When the reaction GaCl(g) → GaCl* (adsorption of a growth species) on GaN(11$\bar{2}$0) clean surface (surface supercell of 1.14 nm²) is calculated with ωB97M-V//r2SCAN+rVV10 (remark: not checked against measurements), the E$_{ad}$ (< 0 for a bound adsorbate) is -1.91 eV.
When AlMe2Cl adsorbed on hydroxylated α-Al2O3(0001), with 15.3 bridging OH per nm² (molecularly adsorbed at 0.73 per nm²) is calculated with RPBE-D3//r2SCAN+rVV10 (remark: not checked against measurements), the E(adsorbate/surface) − E(surface) − ½E([AlMe2Cl]2) is -1.20 eV.
When O/Cu(110) (oxygen in the energetically favored site, area density 1.8 nm⁻²) is calculated with RPBE on rescaled rev-vdW-DF2 geometries (remark: the same calculation in rev-vdW-DF2 missed its lab check on pure metals), the adsorption energy of O relative to H$_{2}$O(g) − H$_{2}$(g) (negative = exothermic) is 1.00 eV.
When CH$_{4}$ (one molecule) on hexagonal bilayer SiO$_{2}$ (free-standing, no defects) is calculated with HSE06-D3(BJ) on r2SCAN+rVV10 geometries (remark: r2SCAN+rVV10 missed its lab check on the few such cases measured), the physical adsorption energy (negative = energetically favorable) is -0.139 eV and the E$_{ads}$ at the in-pore minimum (free-gas reference, negative if exothermic) is 0.432 eV.
We ran r2SCAN+rVV10 on the reaction P2(g) → P2* (adsorption of a growth species) on clean Si(001) 2×1 (surface supercell of 2.36 nm²) (remark: not checked against measurements) and found that its E$_{ad}$ (< 0 for a bound adsorbate) is -3.84 eV.
When AlMe3 adsorbed on Ge(110), with one H on each top Ge atom (coverage 0.74 per nm², intact) is calculated with ωB97M-V//r2SCAN+rVV10 (remark: not checked against measurements), the E(adsorbate/surface) − E(surface) − ½E(Al2Me6) is -0.02 eV.
When adsorbed AlCl3 on the clean (001) face of tetragonal W2N (isostructural with β-Mo2N) (molecular adsorption, coverage 0.68 nm⁻²) is calculated with r2SCAN+rVV10 (remark: this method missed its lab check; the surface is metastable, as it has a lower form; at best metastable, as a reacted form is lower in r2SCAN+rVV10), the adsorption energy with respect to 1/2 Al$_{2}$Cl$_{6}$(g) is -3.06 eV.
We ran RPBE-D3(0) on r2SCAN+rVV10 geometries on one H2O molecule on free-standing graphene with a divacancy whose 4 rim atoms are replaced by O (remark: r2SCAN+rVV10 missed its lab check on the few such cases measured) and found that its physical adsorption energy (negative = energetically favorable) is -0.221 eV.
When the reaction GaCH3(g) → GaCH3* (adsorption of a growth species) on GaSb(110) clean surface (surface supercell of 1.58 nm²) is calculated with ωB97M-V//r2SCAN+rVV10 (remark: not checked against measurements), the E$_{ad}$ (< 0 for a bound adsorbate) is -1.43 eV.
When F/W(110) (fluorine in the energetically favored site, area density 1.8 nm⁻²) is calculated with RPBE on rescaled rev-vdW-DF2 geometries (remark: the same calculation in rev-vdW-DF2 missed its lab check on pure metals), the adsorption energy (F taken from gaseous HF minus ½ H2, negative if exothermic) is -0.90 eV.
When the reaction GaCl(g) → GaCl* (adsorption of a growth species) on H-covered AlN(0001) surface (H adatoms at 0.75 per surface atom, 1.00 nm² cell) is calculated with r2SCAN+rVV10 (remark: not checked against measurements; includes a rearrangement of the surface; other bonds change too), the E$_{ad}$ (< 0 for a bound adsorbate) is -2.62 eV.
We ran rev-vdW-DF2 on H/Rh(111) (hydrogen in the energetically favored site, area density 1.8 nm⁻²) (remark: this method missed its lab check on pure metals) and found that its ΔE$_{ads}$ for ½ H$_{2}$(g) + * → H* (negative if exothermic) is -0.53 eV.
When H/Mo(110) (hydrogen in the energetically favored site, area density 1.8 nm⁻²) is calculated with BEEF-vdW on rescaled rev-vdW-DF2 geometries (remark: the same calculation in rev-vdW-DF2 missed its lab check on pure metals), the ΔE$_{ads}$ for ½ H$_{2}$(g) + * → H* (negative if exothermic) is -0.56 eV.
When atomic S on the Si-terminated CoSi2(111) surface (2.0 S atoms/nm², most stable site) is calculated with rev-vdW-DF2 (remark: this method missed its lab check on pure metals; the thin clean slab is slightly more stable with its upper planes slid), the adsorption energy of S relative to H$_{2}$S(g) − H$_{2}$(g) (negative = exothermic) is -1.14 eV.
When AlMe2Cl adsorbed on a free monolayer of h-BN (molecularly adsorbed at 0.74 per nm²) is calculated with r2SCAN+rVV10 (remark: not checked against measurements), the E(adsorbate/surface) − E(surface) − ½E([AlMe2Cl]2) is 0.11 eV.
When the reaction GaCl(g) → GaCl* (adsorption of a growth species) on H-passivated InN(0001) (2×2) surface with N adatoms (surface supercell of 1.30 nm²) is calculated with RPBE//r2SCAN+rVV10 (remark: not checked against measurements; a bond of the slab itself opens), the E$_{ad}$ (< 0 for a bound adsorbate) is -0.99 eV.
We ran RPBE on rescaled rev-vdW-DF2 geometries on atomic O on the Ru/Si-terminated CsCl-type RuSi(110) surface (1.4 O atoms/nm², most stable site) (remark: the same calculation in rev-vdW-DF2 missed its lab check on pure metals) and found that its adsorption energy of O relative to H$_{2}$O(g) − H$_{2}$(g) (negative = exothermic) is 0.19 eV.
When BH$_{3}$ on Ru(0001) bearing a (2×2) quarter layer of O at hcp sites (molecularly adsorbed at 0.99 per nm²) is calculated with r2SCAN+rVV10 (remark: not checked against measurements; at best metastable, as a reacted form is lower in r2SCAN+rVV10), the adsorption energy with respect to 1/2 B$_{2}$H$_{6}$(g) is -1.32 eV.
When AlMe3 adsorbed on fluorinated bixbyite Y2O3(111), with 3.1 bridging F per nm² (molecularly adsorbed at 0.52 per nm²) is calculated with RPBE-D3//r2SCAN+rVV10 (remark: not checked against measurements), the E(adsorbate/surface) − E(surface) − ½E(Al2Me6) is -1.62 eV.
When one O2 molecule on free-standing monolayer 1H-WS2 with two S vacancies, one in each face and as close as they can be is calculated with HSE06-D3(BJ) on r2SCAN+rVV10 geometries (remark: r2SCAN+rVV10 missed its lab check on the few such cases measured; the molecule can also react with the sheet), the physical adsorption energy (negative = energetically favorable) is -0.151 eV.
When AlCl3 on fluorinated r-GeO2(110) with terminal and bridging F densities of 5.6 and 5.6 nm⁻² (molecular adsorption, coverage 0.93 nm⁻²) is calculated with r2SCAN+rVV10 (remark: not checked against measurements; the gap nearly closes, so it's sensitive to the cell and method; depends on the slab's thickness; at best metastable, as a reacted form is lower in r2SCAN+rVV10), the adsorption energy with respect to 1/2 Al$_{2}$Cl$_{6}$(g) is -0.26 eV.
When the reaction As4(g) → As4* (adsorption of a growth species) on 2×2-reconstructed InP(001) covered with adsorbed hydrogen (one H on each dimer, 1.39 nm² cell) is calculated with r2SCAN+rVV10 (remark: not checked against measurements), the adsorption energy (negative if bound) is -0.64 eV.
When AlCl3 adsorbed on amorphous InGaZnO4 with 6.9 OH per nm² (coverage 0.86 per nm², intact) is calculated with r2SCAN+rVV10 (remark: not checked against measurements; one small patch, and a learned potential made the glass; the surface is metastable, as it has a lower form; a bond of the surface opens), the adsorption energy with respect to 1/2 Al$_{2}$Cl$_{6}$(g) is -2.24 eV.
When the reaction As4(g) → As4* (adsorption of a growth species) on clean GaP(001)-2×4 with mixed dimers (simulation cell of area 2.36 nm²) is calculated with RPBE//r2SCAN+rVV10 (remark: not checked against measurements), the adsorption energy (negative if bound) is 0.08 eV.